Computed values

- LuIn3 [Pm-3m, #221]: r2SCAN+D3(BJ) average Fermi velocity 7.445 10⁵ m/s, Hill shear modulus 29.29 GPa, Hill-averaged Young's modulus 76.33 GPa, elastic modulus C11 105.8 GPa, elastic modulus C12 44.09 GPa, elastic modulus C44 28.29 GPa
- AuGaBi2 [P3m1, #156]: SCAN (remark: doubtful) average Fermi velocity 6.385 10⁵ m/s
- hexagonal close-packed elemental tin: BLYP (remark: doubtful) average Fermi velocity 9.837 10⁵ m/s
- RuRh [Pm-3m]: DFT-PBE average Fermi velocity 3.397 10⁵ m/s, near-E_F spin polarization -35.91 %, largest atomic spin magnetic moment 0.572 μ_B, energy relative to the P2/m phase 512.3 meV/atom
- BiSi3 [Im-3m], +2% biaxial strain in the (001) plane, other dimensions held: WC (remark: doubtful) average Fermi velocity 8.830 10⁵ m/s
- AgZn [P4/mmm]: DFT-PBE (remark: doubtful: the k-mesh, or the interpolation on it, may be too coarse) average Fermi velocity 14.54 10⁵ m/s, energy relative to the CsCl-type phase -3.04 meV/atom
- HfN [P63/mmc], +1.2% uniaxial strain along [0001]: DFT (r2SCAN) (remark: doubtful) average Fermi velocity 5.133 10⁵ m/s
- CsCl-type PdCu, at 12 GPa: DFT-PBE average Fermi velocity 3.693 10⁵ m/s
- Nb2CN [P3m1], -3% uniaxial strain along [1-100]: DFT (r2SCAN) (remark: doubtful) average Fermi velocity 3.542 10⁵ m/s
- hexagonal close-packed platinum, +4.5% biaxial strain in the (0001) plane: DFT-PBE average Fermi velocity 2.643 10⁵ m/s, mean in-plane stress (negative in compression) 8.729 GPa
- germanium antimonide (GeSb) [Fm-3m, #225], +1% biaxial strain in the (001) plane: RPBE+SOC average Fermi velocity 13.52 10⁵ m/s
- PdCoOS [R3m, #160], +2% biaxial strain in the (11-20) plane: DFT-PBE average Fermi velocity 2.611 10⁵ m/s, strain energy E_s 10.28 meV/atom, mean in-plane stress (negative in compression) 5.998 GPa
- FeCo3 [Pm-3m, #221]: DFT-PBEsol average Fermi velocity 2.920 10⁵ m/s, Hill shear modulus 97.59 GPa, Hill-averaged Young's modulus 255.3 GPa, elastic modulus C44 148.2 GPa, largest atomic spin magnetic moment 2.486 μ_B, polycrystalline transverse sound velocity 3.269 km/s
- InBSb2 [Cm]: AM05 (remark: doubtful) average Fermi velocity 6.996 10⁵ m/s
- CoNi2Ru [Cmmm, #65]: DFT-PBE average Fermi velocity 2.593 10⁵ m/s, near-E_F spin polarization -36.70 %, largest atomic spin magnetic moment 1.808 μ_B, direction-averaged Drude plasma frequency 5.769 eV, orientation-averaged ρλ product 5.699 10⁻¹⁶ Ω m²
- NiAg [P4/mmm, #123], on the lattice of NiCu: RPBE average Fermi velocity 3.572 10⁵ m/s, largest atomic spin magnetic moment 0.135 μ_B
- SrHg2 [P6/mmm]: SCAN (remark: doubtful) average Fermi velocity 5.720 10⁵ m/s
- ZrMoN2 [P-3m1, #164], +3% biaxial strain in the (11-20) plane: DFT-PBE (remark: doubtful) average Fermi velocity 3.048 10⁵ m/s
- AuCu3-type ScIn3, -3.6% uniaxial strain along [111], other dimensions held: DFT-PBEsol (remark: doubtful) average Fermi velocity 5.705 10⁵ m/s, strain energy E_s 10.88 meV/atom
- MoAg [P21/m, #11]: DFT-PBE (remark: doubtful) average Fermi velocity 4.723 10⁵ m/s
- InAlNSb [P3m1, #156], +3% shear strain between [11-20] and [1-100]: PBEsol+D3 (remark: doubtful) average Fermi velocity 4.163 10⁵ m/s
- Cu2NBr [C2, #5]: PBE+D3 average Fermi velocity 2.069 10⁵ m/s
- SrSi2 [P6/mmm]: WC average Fermi velocity 6.218 10⁵ m/s
- SrPb3 [Pm-3m, #221], +3% biaxial strain in the (111) plane, other dimensions held: DFT-PBEsol (remark: doubtful) average Fermi velocity 5.029 10⁵ m/s